First-principles data

formula & symmetry & case & functional & effective mass of electrons [m0] & observed \\
\hline
Ge & P43212 & +1% (001) biaxial strain, out-of-plane dimension fixed & r2SCAN meta-GGA & 0.09 & unstrained Ge (Fd-3m): electron mass = 1.64 m_e (heavy electrons (larger of two masses)) \\
Br3CF3Si & C2/m & - & rVV10 & 1.41 & - \\
lead mercury zinc sulfide Pb3HgZn3S7 & R3m & - & r2SCAN meta-GGA & 0.87 & - \\
barium lead tin oxide BaPbSn2O6 & Pmm2 & (010)-plane biaxial strain: -3% & DFT (PBEsol) & 0.25 & - \\
AsS2 & C2/m & - & r²SCAN+D3(BJ) & 0.61 & - \\
Na2O4Se & Cmcm & ε = +1.5% along [010], all other strain components zero & r2SCAN meta-GGA & 0.56 & - \\
pyrite O2Ti & - & - & MVS & 0.83 & O2Ti (anatase, I41/amd): electron mass = 1 m_e (smallest effective mass, slightly oxygen-deficient) \\
AgCdPS4 & I-4 & - & TASK & 0.36 & - \\
C3H3IO2 & Cmce & at 0.5 GPa & r²SCAN+rVV10 & 1.84 & - \\
Br3C6F3 & C2/c & - & rev-vdW-DF2 & 0.68 & - \\
MgS3Se2Zn4 & R3m & - & HSE12 & 0.19 & - \\
delafossite CuGaO2 & R-3m & shear strain of +2.25% between the [1-100] and [0001] directions & r2SCAN meta-GGA & 0.48 & - \\